Computed values

vapor-phase conversion of WOCl4 and GeH4 into WH(O)Cl3 and GeH3Cl by exchange of ligands by transition-state theory with Eckart tunneling on ωB97M-V//ωB97X-D3(BJ) (remark: not checked against measurements; part of the path wasn't followed, so the barrier may be higher) → log10 of the reaction probability per collision (100 °C, high-pressure limit) -16.9, log10 of the reaction probability per collision (200 °C, high-pressure limit) -14.2, log10 of the reaction probability per collision (300 °C, high-pressure limit) -12.3, log10 of the reaction probability per collision (400 °C, high-pressure limit) -11.0
formation of Ir(C2H5)ClI(CO)3 from IrCl(CO)3 and CH3CH2I by gas-phase oxidative addition by transition-state theory with Eckart tunneling on ωB97M-V//ωB97X-D3(BJ) (remark: this method missed its lab check on rates; may be far slower at low pressure; backside and radical paths weren't searched) → log10 of the reaction probability per collision (100 °C, high-pressure limit) -26.0, log10 of the reaction probability per collision (200 °C, high-pressure limit) -21.7, log10 of the reaction probability per collision (300 °C, high-pressure limit) -18.9, log10 of the reaction probability per collision (400 °C, high-pressure limit) -16.9